DFT results

With B2GP-PLYP-D3(BJ)//ωB97X-D3(BJ), we obtain for the gas-phase ion-pair formation e⁻ + GaEtCl2 → GaCl2⁻ + C2H5⁺ + e⁻ (remark: not checked against measurements) a thermochemical reaction threshold ΔE(0 K) of 8.07 eV.